{"formula": "CaNiGe (calcium nickel germanide)", "sg": "P4/nmm, tetragonal", "case": "(100) slab, 8.3 Å slab", "xc": "LDA", "E_vac − E_F [eV]": 3.50}
{"formula": "Ag-Cu-Zn compound AgCu5Zn4", "sg": "P4/mmm, tetragonal", "case": "(101) slab, 5.7 Å slab", "xc": "GGA-PBEsol", "E_vac − E_F [eV]": 4.33}
{"formula": "Sc-Rh-In compound Sc5RhIn4", "sg": "P4/mmm, tetragonal", "case": "(110) slab, 8.9 Å slab", "xc": "r²SCAN", "E_vac − E_F [eV]": 3.86}
{"formula": "ScCo4Sn2Ge4 (scandium cobalt tin germanide)", "sg": "I-42m, tetragonal", "case": "(001) slab, 12.4 Å slab", "xc": "r2SCAN+rVV10", "E_vac − E_F [eV]": 5.00}
{"formula": "WMoGeSi3", "sg": "Cmcm", "case": "(010) surface, 11.9 Å film", "xc": "HSE", "E_vac − E_F [eV]": 4.55}
{"formula": "VRu3Si2 (vanadium ruthenium silicide)", "sg": "P4/mmm, tetragonal", "case": "(110) slab, 8.2 Å slab", "xc": "HSE", "remark": "doubtful", "E_vac − E_F [eV]": 4.71}
{"formula": "Ti3NbC2N2", "sg": "R3m, rhombohedral", "case": "(11-20) slab, 7.6 Å slab", "xc": "r²SCAN", "E_vac − E_F [eV]": 3.39}
{"formula": "Ca-Zn-Sn compound CaZn2Sn2", "sg": "I4/mmm, tetragonal", "case": "(100) slab, 4.5 Å slab", "xc": "r²SCAN", "E_vac − E_F [eV]": 3.85}
{"formula": "CaLaPdAu", "case": "(110) film, about 10 Å thick, with Ni for the outermost Au", "xc": "SOGGA", "E_vac − E_F [eV]": 2.65}
{"formula": "IrPt3Sb8 (iridium platinum antimonide)", "sg": "R-3, rhombohedral", "case": "(0001) slab, 11.2 Å slab", "xc": "vdW-DF2", "E_vac − E_F [eV]": 4.52}
{"formula": "Ir-Pt-Al compound Ir3PtAl4", "sg": "P4/mmm, tetragonal", "case": "(110) slab, 4.1 Å slab", "xc": "GGA-PBEsol", "E_vac − E_F [eV]": 5.02}
{"formula": "V2CoNiSi2 (vanadium cobalt nickel silicide)", "sg": "R-3m, rhombohedral", "case": "(11-20) slab, 7.6 Å slab", "xc": "GGA-PBEsol", "E_vac − E_F [eV]": 4.51}
{"formula": "Ag-Zn-Al compound Ag3Zn4Al4", "sg": "P-1, triclinic", "case": "(100) slab, 4.7 Å slab", "xc": "HSE", "E_vac − E_F [eV]": 4.25}
{"formula": "Mg-Y-Sc compound MgYSc4", "sg": "P4/mmm, tetragonal", "case": "(101) slab, 9.6 Å slab", "xc": "r²SCAN", "E_vac − E_F [eV]": 3.13}
{"formula": "LaAg2Zn", "sg": "R-3m", "case": "(11-20) surface, 9.1 Å film", "xc": "r2SCAN+SOC", "E_vac − E_F [eV]": 3.64}
{"formula": "BaIrAs2", "sg": "Cmcm", "case": "(001) surface, 4.5 Å film", "xc": "GGA-PBEsol", "E_vac − E_F [eV]": 2.95}